Calculated properties

nickeline (NiAs) (P63/mmc) by GGA-PBE -> density of states within about 0.2 eV of the Fermi energy 0.599 states/eV per atom, ħω_p (directional average) 6.379 eV, unscreened plasma energy in the basal plane 6.343 eV, Drude ħω_p (c-axis component) 6.451 eV, direction-averaged resistivity scaling figure of merit (ρ_0λ) 8.157 10⁻¹⁶ Ω m², in-plane ρλ product 8.371 10⁻¹⁶ Ω m²
dihafnium nitride (P42/mnm), uniaxial strain ∥ [001]: +1% by GGA-PBE -> density of states within about 0.2 eV of the Fermi energy 0.434 states/eV per atom, energy difference ΔE with respect to the unstrained lattice 1.636 meV atom⁻¹, uniaxial stress (tension positive) 3.452 GPa
MgZr3 (Pm-3m) by GGA-PBE -> density of states within about 0.2 eV of the Fermi energy 1.108 states/eV per atom, Fermi-surface average of v_F 2.442 10⁵ m/s, isotropic shear modulus μ (Hill approximation) 40.37 GPa, Young's modulus (Voigt–Reuss–Hill average) 103.7 GPa, elastic tensor component C11 119.0 GPa, elastic tensor component C12 61.09 GPa
ReHfS2Se2, free-standing 2D crystal by GGA-PBEsol -> density of states within about 0.2 eV of the Fermi energy 0.283 states/eV per atom
SrMn2BiO6 (I4mm), -3.6% uniaxial strain along [100], other dimensions held by r²SCAN -> density of states within about 0.2 eV of the Fermi energy 0.108 states/eV per atom, spin polarization near E_F 100 %, max. atomic spin moment m_s 2.942 μB, uniaxial stress (tension positive) -12.00 GPa
NbMoN2 (P-6m2) by LAK -> density of states within about 0.2 eV of the Fermi energy 0.467 states/eV per atom, Fermi-surface average of v_F 4.614 10⁵ m/s
GaInAsSb (R3m), under biaxial strain of +2% in the (0001) plane, other dimensions fixed by DFT-LDA -> density of states within about 0.2 eV of the Fermi energy 0.107 states/eV per atom, energy difference ΔE with respect to the unstrained lattice 7.859 meV atom⁻¹, mean biaxial stress (tension positive) 2.246 GPa
CrMoW2C4 (Pmm2), (001)-plane biaxial strain: -0.5% by GGA-PBEsol -> density of states within about 0.2 eV of the Fermi energy 0.217 states/eV per atom, energy difference ΔE with respect to the unstrained lattice 1.359 meV atom⁻¹, mean biaxial stress (tension positive) -4.282 GPa
Hf2Ti2CN3 (R3m) by LAK -> density of states within about 0.2 eV of the Fermi energy 0.351 states/eV per atom
Cr3TiO6 (R3), [1-100]–[0001] shear strain: +3% by GGA-PBE -> density of states within about 0.2 eV of the Fermi energy 0.399 states/eV per atom, spin polarization near E_F -96.00 %, max. atomic spin moment m_s 2.354 μB, energy difference ΔE with respect to the unstrained lattice 2.723 meV atom⁻¹, τ_shear 3.064 GPa
RuCoPtSi6 (Imm2) by GGA-PBEsol -> density of states within about 0.2 eV of the Fermi energy 0.220 states/eV per atom
CuAuSb (P4/nmm) by DFT-LDA -> density of states within about 0.2 eV of the Fermi energy 0.328 states/eV per atom
zinc silicon nitride (P-6m2) by DFT-LDA -> density of states within about 0.2 eV of the Fermi energy 0.405 states/eV per atom, Fermi-surface average of v_F 3.607 10⁵ m/s
Ti3P2Te3 (P-62m), lattice fixed to that of Ti3P2Se3 by r²SCAN -> density of states within about 0.2 eV of the Fermi energy 0.491 states/eV per atom
GaAu4La2Sb (R-3m), (10-10)-plane biaxial strain: +2.4% by GGA-PBEsol (remark: doubtful) -> density of states within about 0.2 eV of the Fermi energy 0.426 states/eV per atom
SrCo2Ge2 (I4/mmm) by GGA-PBE -> density of states within about 0.2 eV of the Fermi energy 0.483 states/eV per atom
In2PSb (R3m) by r2SCAN+D3(BJ) -> density of states within about 0.2 eV of the Fermi energy 0.032 states/eV per atom
SnVS2Se2 (P3m1) by PBE+D3(BJ) (remark: doubtful) -> density of states within about 0.2 eV of the Fermi energy 0.252 states/eV per atom, spin polarization near E_F 76.79 %
NiPd2PtSi4 (Pm), (001)-plane biaxial strain: +1% by r²SCAN -> density of states within about 0.2 eV of the Fermi energy 0.239 states/eV per atom
Li3N-type sodium nitride, [0001]–[1-100] shear strain: +3.38% by r²SCAN (remark: doubtful) -> density of states within about 0.2 eV of the Fermi energy 0.071 states/eV per atom
zirconium nitride (P63/mmc) by GGA-PBE (remark: doubtful) -> density of states within about 0.2 eV of the Fermi energy 0.427 states/eV per atom, Fermi-surface average of v_F 6.123 10⁵ m/s
GeSc2Se2Te2 (R3m), (0001)-plane biaxial strain: +1% by DFT-LDA -> density of states within about 0.2 eV of the Fermi energy 0.231 states/eV per atom
SnGeSi3 (R3m) by GGA-PBEsol -> density of states within about 0.2 eV of the Fermi energy 0.077 states/eV per atom
lanthanum hexaboride (Pm-3m) by LAK -> density of states within about 0.2 eV of the Fermi energy 0.126 states/eV per atom